the reaction Mo(NH2)Br4* → Mo(HBr)(NH)Br3* on Mo/N-terminated β-Mo2N(001)
functional: r2SCAN+rVV10//rev-vdW-DF2
remark: the same calculation in rev-vdW-DF2 missed its lab check; may include the slab's own magnetism
E<sub>TS</sub> − E<sub>IS</sub>, with the adsorbed reactant as initial state: 2.07 eV

the reaction IrO3* → IrO2* + O* on Ir(211)
functional: RPBE//rev-vdW-DF2
E<sub>TS</sub> − E<sub>IS</sub>, with the adsorbed reactant as initial state: 0.29 eV

the reaction CH3CHCH2* → CH3CHCH* + H* on Ru(10-15)
functional: rev-vdW-DF2
remark: this method missed its lab check
E<sub>TS</sub> − E<sub>IS</sub>, with the adsorbed reactant as initial state: 0.52 eV
E<sub>a</sub>,app (from the gas-phase reactant): -1.28 eV

H-transfer step from adsorbed CH<sub>3</sub>N(CH)CH<sub>3</sub> to the Cu(111) surface, CH<sub>3</sub>N(CH)CH<sub>3</sub>* → CH<sub>3</sub>N(C)CH<sub>3</sub>* + H*
functional: optB88-vdW//rev-vdW-DF2
remark: the same calculation in rev-vdW-DF2 missed its lab check
E<sub>TS</sub> − E<sub>IS</sub>, with the adsorbed reactant as initial state: 0.73 eV

the reaction RhCp(CO)2* → RhCp(CO)* + CO* on Rh(111) precovered with 5.1 O per nm², 1.57 nm² cell
functional: r2SCAN+rVV10//rev-vdW-DF2
remark: the same calculation in rev-vdW-DF2 missed its lab check on clean surfaces' barriers; the saddle has no imaginary mode on a rigid slab; the slab's lower magnetic state isn't used
E<sub>TS</sub> − E<sub>IS</sub>, with the adsorbed reactant as initial state: 0.04 eV
E<sub>a</sub>,app (from the gas-phase reactant): -3.17 eV
transition-state destabilization relative to the clean surface, both energies referenced to the gas (positive = less stable): 0.43 eV

the reaction CH3C(CH2)NC* → CH2C(CH2)NC* + H* on Ni/Si-terminated NiSi(111)
functional: optB88-vdW//rev-vdW-DF2
remark: the same calculation in rev-vdW-DF2 missed its lab check; the surface itself rearranges; the barrier may be far too high, as the path may not begin at the reactant's lowest pose
E<sub>TS</sub> − E<sub>IS</sub>, with the adsorbed reactant as initial state: 1.27 eV

reaction MoO2(CH3C(O)CHC(CH2)O)(acac)* → MoO2(acac)* + CH3C(O)CHC(CH2)O* on Mo(321), acac: acetylacetonate
functional: rev-vdW-DF2
remark: this method missed its lab check; the barrier may be far too high, as the path may not begin at the reactant's lowest pose; an earlier saddle may be higher
E<sub>TS</sub> − E<sub>IS</sub>, with the adsorbed reactant as initial state: 0.74 eV

formation of surface-bound cyclopentadiene and H* from cyclo[CH<sub>2</sub>CH<sub>2</sub>CHCHCH]* on NiAl(110) terminated by both aluminum and nickel
functional: optB88-vdW//rev-vdW-DF2
remark: the same calculation in rev-vdW-DF2 missed its lab check
E<sub>TS</sub> − E<sub>IS</sub>, with the adsorbed reactant as initial state: 0.69 eV

CH<sub>2</sub>NH* → CH<sub>2</sub>* + NH* on Si-terminated Mo<sub>5</sub>Si<sub>3</sub>(110)
functional: RPBE//rev-vdW-DF2
remark: a much lower path may exist
E<sub>TS</sub> − E<sub>IS</sub>, with the adsorbed reactant as initial state: 1.71 eV
E<sub>a</sub>,app (from the gas-phase reactant): 0.32 eV

CH<sub>3</sub>Cl* dissociation to CH<sub>3</sub>* + Cl* over the hexagonal MoSi<sub>2</sub>(10-11) surface with Si termination
functional: rev-vdW-DF2
remark: this method missed its lab check
E<sub>TS</sub> − E<sub>IS</sub>, with the adsorbed reactant as initial state: 0.96 eV
E<sub>a</sub>,app (from the gas-phase reactant): 0.60 eV

the reaction Ti(Cp)* → Ti(cyclo[CCHCHCHCH])* + H* on Si-terminated C49-TiSi2(021) (axes a < c < b)
functional: r2SCAN+rVV10//rev-vdW-DF2
remark: the same calculation in rev-vdW-DF2 missed its lab check
E<sub>TS</sub> − E<sub>IS</sub>, with the adsorbed reactant as initial state: 2.10 eV

reaction cyclo[CH<sub>2</sub>CH<sub>2</sub>CH<sub>2</sub>CH<sub>2</sub>CHCH]* → cyclo[CH<sub>2</sub>CH<sub>2</sub>CH<sub>2</sub>CHCHCH]* + H* on Si-terminated Mo<sub>3</sub>Si(110)
functional: RPBE//rev-vdW-DF2
remark: the reactant is unbound in this method, so this means little
E<sub>TS</sub> − E<sub>IS</sub>, with the adsorbed reactant as initial state: 0.86 eV

the reaction cyclo[CCCHCHCHCH]* → cyclo[CCCCHCHCH]* + H* on Al-terminated Al3Ti(110)
functional: r2SCAN+rVV10//rev-vdW-DF2
remark: the same calculation in rev-vdW-DF2 missed its lab check
E<sub>TS</sub> − E<sub>IS</sub>, with the adsorbed reactant as initial state: 1.66 eV

P2* → 2 P* on the Al-terminated (110) surface of Al<sub>3</sub>Ta
functional: optB88-vdW//rev-vdW-DF2
remark: the same calculation in rev-vdW-DF2 missed its lab check; the barrier may be too low, as DFT didn't follow the whole path
E<sub>TS</sub> − E<sub>IS</sub>, with the adsorbed reactant as initial state: 1.21 eV

the reaction SiCl2I* → SiClI* + Cl* on Si-terminated NbSi2(10-12)
functional: r2SCAN+rVV10//rev-vdW-DF2
remark: the same calculation in rev-vdW-DF2 missed its lab check
E<sub>TS</sub> − E<sub>IS</sub>, with the adsorbed reactant as initial state: 0.35 eV

SiClCH3* → SiCH3* + Cl* on the Si-terminated TaSi2(10-12) surface
functional: r2SCAN+rVV10//rev-vdW-DF2
remark: the same calculation in rev-vdW-DF2 missed its lab check
E<sub>TS</sub> − E<sub>IS</sub>, with the adsorbed reactant as initial state: 0.38 eV

H-transfer step from adsorbed OOH to the W(110) surface, OOH* → O<sub>2</sub>* + H*
functional: optB88-vdW//rev-vdW-DF2
remark: the same calculation in rev-vdW-DF2 missed its lab check; only an estimate, as no saddle converged; the top lies below the separated reactants or products
E<sub>TS</sub> − E<sub>IS</sub>, with the adsorbed reactant as initial state: 0.01 eV

the reaction C2H5* → CH3CH* + H* on Al/Ir-terminated IrAl(110)
functional: RPBE//rev-vdW-DF2
E<sub>TS</sub> − E<sub>IS</sub>, with the adsorbed reactant as initial state: 0.54 eV

reaction Al(C2H5)(acac)* → Al(acac)* + C2H5* on Al-terminated RuAl(100), acac: acetylacetonate
functional: r2SCAN+rVV10//rev-vdW-DF2
remark: the same calculation in rev-vdW-DF2 missed its lab check
E<sub>TS</sub> − E<sub>IS</sub>, with the adsorbed reactant as initial state: 1.84 eV

dissociation of adsorbed cyclo[CH(SiI)CHCHCHCH] into adsorbed Cp and adsorbed SiI on Ru/Si-terminated CsCl-type RuSi(110)
functional: r2SCAN+rVV10//rev-vdW-DF2
remark: the same calculation in rev-vdW-DF2 missed its lab check
E<sub>TS</sub> − E<sub>IS</sub>, with the adsorbed reactant as initial state: 0.76 eV

CHCHCH* → C<sub>2</sub>H<sub>2</sub>* + CH* on Al/Rh-terminated RhAl(110)
functional: optB88-vdW//rev-vdW-DF2
remark: the same calculation in rev-vdW-DF2 missed its lab check; the saddle has no imaginary mode on a rigid slab; the barrier may be too low, as DFT didn't follow the whole path
E<sub>TS</sub> − E<sub>IS</sub>, with the adsorbed reactant as initial state: 1.18 eV

the reaction Ti(N(CH3)2)2(Cp)* → Ti(N(CH3)2)(Cp)* + N(CH3)2* on Al-terminated γ-TiAl(110)
functional: rev-vdW-DF2
remark: this method missed its lab check; the program warned about an electronic state
E<sub>TS</sub> − E<sub>IS</sub>, with the adsorbed reactant as initial state: 0.60 eV